Simulation summary

unsupported 6-cation-layer HfO2 (-111) slab cleaved from the monoclinic P21/c phase, bare, doped with 1 Si for Hf per 44 Å² cell, dopants in the outermost cation layer by r²SCAN+rVV10 (remark: not checked against measurements; the k-mesh can miss a band edge) -> ionisation energy I for the face near the dopant sites 7.60 eV, energy from the valence band maximum to the vacuum level at the far face 6.85 eV, electron affinity Eea of the film face nearer the dopant atoms 3.40 eV, χ (surface far from the dopants) 2.64 eV, theoretical band gap (counting any surface states) 4.21 eV
a free-standing (10-10) film of 2 cation layers cut from wurtzite (P63mc) ZnO, bare by one-shot HSE06 on r²SCAN+rVV10 orbitals and geometries (remark: not checked against measurements; the film left that phase as it relaxed, and what it became depends on the search; the k-mesh can miss a band edge) -> average ionization potential of the two surfaces 7.00 eV, EA (average of both surfaces) 3.96 eV, theoretical band gap (counting any surface states) 3.04 eV
a free-standing (010) film of 6 cation layers cut from polar orthorhombic (Pca21) HfO2, polar axis c, with 1 × (O replaced by NH) on each face per 26 Å² cell by one-shot HSE06 on r²SCAN+rVV10 orbitals and geometries (remark: not checked against measurements; sensitive to the arrangement of H; the k-mesh can miss a band edge) -> average ionization potential of the two surfaces 6.36 eV, EA (average of both surfaces) 2.05 eV, theoretical band gap (counting any surface states) 4.30 eV
a free-standing (210) film of 16 cation layers cut from rock salt (Fm-3m) MgO, 2×1 cell, with 2 HF taken up on each face per 39 Å² cell by r²SCAN+rVV10 (remark: not checked against measurements; sensitive to the arrangement of H; the k-mesh can miss a band edge) -> average ionization potential of the two surfaces 6.41 eV, EA (average of both surfaces) 1.45 eV, theoretical band gap (counting any surface states) 4.96 eV
free-standing (01-11) film of 3 cation layers cut from hexagonal (P-3m1) La2O3, indexed on a 3.9 × 3.9 × 6.1 Å cell, bare by HSE06 on r²SCAN+rVV10 geometries (remark: not checked against measurements; the k-mesh can miss a band edge) -> average ionization potential of the two surfaces 5.60 eV, EA (average of both surfaces) 1.08 eV, theoretical band gap (counting any surface states) 4.52 eV
unsupported 8-cation-layer Hf0.5Zr0.5O2 (-101) slab cleaved from the monoclinic P21/c phase, Hf and Zr in alternate planes, at +3% biaxial strain, bare by r²SCAN+rVV10 (remark: not checked against measurements; the k-mesh can miss a band edge) -> average ionization potential of the two surfaces 6.54 eV, EA (average of both surfaces) 2.01 eV, theoretical band gap (counting any surface states) 4.53 eV
a free-standing (110) film of 13 cation layers cut from anatase (I41/amd) TiO2, bare by one-shot HSE06 on r²SCAN+rVV10 orbitals and geometries (remark: not checked against measurements; the k-mesh can miss a band edge) -> average ionization potential of the two surfaces 7.96 eV
a free-standing (11-20) film of 8 cation layers cut from wurtzite (P63mc) AlN, bare by one-shot HSE06 on r²SCAN+rVV10 orbitals and geometries (remark: this method missed its lab check; the k-mesh can miss a band edge) -> mean bulk-based ionization potential (IP) of the top and bottom surfaces 6.81 eV
unsupported 8-cation-layer ZrO2 (011) slab cleaved from the monoclinic P21/c phase, with 2 × (O replaced by 2 F) on each face per 38 Å² cell by one-shot HSE06 on r²SCAN+rVV10 orbitals and geometries (remark: not checked against measurements; the k-mesh can miss a band edge) -> average ionization potential of the two surfaces 10.35 eV, EA (average of both surfaces) 4.87 eV, theoretical band gap (counting any surface states) 5.49 eV
unsupported 6-cation-layer HfO2 (-111) slab cleaved from the monoclinic P21/c phase, bare, doped with 1 Ta for Hf and 1 N for O per 44 Å² cell, dopants in the outermost cation layer by r²SCAN+rVV10 (remark: not checked against measurements; the k-mesh can miss a band edge) -> ionisation energy I for the face near the dopant sites 6.57 eV, energy from the valence band maximum to the vacuum level at the far face 6.85 eV, electron affinity Eea of the film face nearer the dopant atoms 2.61 eV, χ (surface far from the dopants) 2.89 eV, theoretical band gap (counting any surface states) 3.95 eV
wurtzite GaN (10-10) slab model (space group P63mc, 6 cation layers, no substrate), at -2% biaxial strain, bare by r²SCAN+rVV10 (remark: not checked against measurements; the k-mesh can miss a band edge) -> average ionization potential of the two surfaces 5.83 eV, EA (average of both surfaces) 3.91 eV, theoretical band gap (counting any surface states) 1.92 eV
a free-standing (101) film of 6 cation layers cut from tetragonal (P42/nmc) HfO2, indexed on a 3.6 × 3.6 × 5.2 Å cell, bare, doped with 1 Ti for Hf per 45 Å² cell, dopants in the second cation layer by r²SCAN+rVV10 (remark: not checked against measurements; the doped film is only metastable; the k-mesh can miss a band edge) -> ionisation energy I for the face near the dopant sites 7.15 eV, energy from the valence band maximum to the vacuum level at the far face 7.14 eV, electron affinity Eea of the film face nearer the dopant atoms 3.81 eV, χ (surface far from the dopants) 3.81 eV, theoretical band gap (counting any surface states) 3.34 eV
free-standing α-Al2O3(0001) thin film (corundum, R-3c, 8 cation layers), indexed on a 4.8 × 4.8 × 13.0 Å cell, with 1 × (3 O replaced by 2 N) on each face per 20 Å² cell by one-shot HSE06 on r²SCAN+rVV10 orbitals and geometries (remark: this method missed its lab check; it may have no barrier to the lower form; only metastable; the k-mesh can miss a band edge) -> IE from the bulk valence band edge (higher-E_vac face) 9.61 eV, ionisation energy from the bulk band edge (face with the lower vacuum level) 8.40 eV
freestanding rutile-type GeO2 (P42/mnm) nanosheet with (001) faces and a thickness of 16 cation layers, bare by r²SCAN+rVV10 (remark: not checked against measurements; the k-mesh can miss a band edge) -> average ionization potential of the two surfaces 7.16 eV, EA (average of both surfaces) 5.74 eV, theoretical band gap (counting any surface states) 1.41 eV
freestanding ZrO2 membrane with (100) faces and 6 cation layers, derived from the polar oIII polymorph (Pca2_1), polar axis c, 1×2 cell, bare, doped with 1 Al for Zr and 1 interstitial H per 51 Å² cell, dopants in the second cation layer by r²SCAN+rVV10 (remark: not checked against measurements; the doped film is only metastable; the k-mesh can miss a band edge) -> ionisation energy I for the face near the dopant sites 7.28 eV, energy from the valence band maximum to the vacuum level at the far face 7.58 eV, electron affinity Eea of the film face nearer the dopant atoms 3.41 eV, χ (surface far from the dopants) 3.72 eV, theoretical band gap (counting any surface states) 3.87 eV
unsupported slab model of β-Ga2O3(100) built from 6 cation layers of the C2/m crystal, indexed on a 12.2 × 3.0 × 5.8 Å cell, 2×1 cell, with 1 × (3 O replaced by 2 N) on each face per 35 Å² cell by r²SCAN+rVV10 (remark: the same calculation in HSE06 missed its lab check; the k-mesh can miss a band edge) -> mean bulk-based ionization potential (IP) of the top and bottom surfaces 8.08 eV